{"compound": "Si2H6 adsorbed on bare β-Ga2O3(010)", "system": "coverage 0.73 per nm², reacted: split into Si2H5 (on O) and H (on Ga), 1 Si-H bond opened", "method": "ωB97M-V//r2SCAN+rVV10", "remark": "not checked against measurements; the surface is metastable, as it has a lower form; other products may be lower", "reactive adsorption energy from the gas (negative if exothermic) [eV]": -2.77}
{"compound": "bare (-111) surface of the monoclinic polymorph of HfO2", "system": "ordered monolayer of the phosphonic acid C10H6F17O3P (R-PO(OH)2 → RPO3H* + H*, R = 1H,1H,2H,2H-perfluorodecyl, H* on a surface anion), grafting density 3.44 molecules/nm², 3 per simulation cell", "method": "rev-vdW-DF2", "remark": "this kind of calculation missed its lab check; such changes were mostly too negative", "change in work function on coating (the step in the vacuum level, with no band bending) [eV]": 0.45}
{"compound": "bare α-Al2O3 (0001) substrate", "system": "surface Al atom (bonded to 3 O, and to C of the adsorbate; 0.6 Å above the adsorbate-free surface's top heavy atom) beside reacted GaEt3 (split into C4H10Ga (on Al and O) and C2H5 (on Al)), 0.73 nm⁻² coverage", "method": "PBEsol ΔSCF on r2SCAN+rVV10 geometries", "remark": "its lab check passed, but had no case like this; its calibration, in a metal, may not carry over; other products may be lower", "core-level Al 2p3/2 binding energy (from the vacuum level of the adsorbate-free surface, calibrated to one measured line) [eV]": 77.56}
{"compound": "Si–H bond oxidation in SiF3-H by aqueous H2O2", "system": "microsolvated by 3 additional H2O, c(etchant) = 1 mol/L, oxidation in multiple steps", "method": "r2SCAN-D4/SMD//B3LYP-D4", "remark": "this method missed its lab check; the change with temperature is unreliable", "log10 of the Eyring rate per bond in s⁻¹ (80 °C, 1 mol/L of etchant)": 7.4}
{"compound": "clean TiN(100)", "system": "bis(ethylcyclopentadienyl)ruthenium adsorbed on a full inhibitor layer of pyrrole (bound by pyrrole → C4H4N* + ½ H2; 3.9 per nm²), less one molecule per cell,, lateral cell area: 1.78 nm²", "method": "transition-state theory on rev-vdW-DF2//r2SCAN+rVV10", "remark": "not checked against measurements; its electronic state is in doubt; the adsorbed precursor has a lower state, perhaps behind a barrier; the inhibitors move aside, over an unknown barrier; with estimated vibrations", "Arrhenius activation energy of molecular desorption (250 °C) [eV]": 0.83, "log10 of the rate constant of molecular desorption in s⁻¹ (150 °C)": 8.3, "log10 of the rate constant of molecular desorption in s⁻¹ (250 °C)": 10.2, "log10 of the rate constant of molecular desorption in s⁻¹ (350 °C)": 11.5}
{"compound": "reaction CH3CF=CH2(g) → CH2CFCH2(g) + H(g)", "system": "parent molecule: 2-fluoropropene", "method": "r2SCAN-D4//ωB97X-D3(BJ)", "remark": "not checked against measurements", "bond dissociation energy at 0 K [eV]": 3.52}
{"compound": "the aqueous cleavage of the Si-O bond of Si(CH3)-O at a corner of the cage Si4O6, whose other corners bear H (a cluster model of a low-k organosilicate) by water", "system": "3 further explicit waters, in pure water, direct path with no adduct", "method": "LC-ωPBE-D3(BJ)/SMD//B3LYP-D4", "remark": "this method missed its lab check", "Gibbs energy of the reactant complex relative to the separated reactants (25 °C) [kJ/mol]": 25.8, "Gibbs energy of the transition state relative to the separated reactants (Si-O forms, Si-O breaks and 4 H transfers, 25 °C) [kJ/mol]": 81.0, "Gibbs energy of the product complex relative to the separated reactants (25 °C) [kJ/mol]": -43.9}
{"compound": "O loss from Si(O)H(OH)⁺ to give SiH(OH)⁺ in the gas phase", "method": "ωB97M-V//ωB97X-D3(BJ)", "remark": "not checked against measurements", "dissociation energy at 0 K [eV]": 4.47}
{"compound": "Ru", "space_group": "P63/mmc", "system": "interstitial H at the coherent twin boundary on (10-11)", "method": "RPBE on r2SCAN geometries", "remark": "not checked against measurements", "segregation energy (on the lowest site in the fault, negative if bound) [eV]": -0.052}
{"compound": "CuAu-I ordered In0.5Ga0.5As", "system": "Ti substitutional on Ga, alloy with ordered site occupancies, energetically preferred defect structure taken separately for each charge", "method": "HSE", "remark": "not checked against measurements", "transition level above valence band (+1/0) [eV]": 0.20, "pressure coefficient of the transition level's height above the valence band (+1/0) [meV/GPa]": 5, "pressure coefficient of the transition level's depth below the conduction band (+1/0) [meV/GPa]": 99}
{"compound": "nitrogen substituted on the oxygen site at the 180° domain wall on (010) in ferroelectric Pca2_1 HfO2", "system": "tetragonal mode preserved across the wall, polar layers in registry, charge state -1, defect at (0.25, 0.25, 0.25) in the nonpolar parent cell, 4-fold coordinated O site, one defect per 53 Å² of wall, wall motion with O remaining inside its cation tetrahedron", "method": "r2SCAN on r2SCAN+rVV10 geometries", "remark": "not checked against measurements", "barrier for the same area of wall without the defect [eV]": 0.282}
{"compound": "amorphous In-Zn oxide (In:Zn = 1:2)", "system": "Zn atom (bonded to 4 O; 3.79 Å from the defect) at an O vacancy (charge +2; the missing O was bonded to 4 In; nearest metals In at 2.4 Å, In at 2.4 Å, In at 2.5 Å, In at 2.7 Å and Zn at 3.0 Å)", "method": "r²SCAN", "remark": "such values missed their lab check; a learned potential made the glass; the structure isn't a minimum in HSE06", "quadrupole coupling C_Q of ⁶⁷Zn [MHz]": -17.8, "field-gradient asymmetry η": 0.51}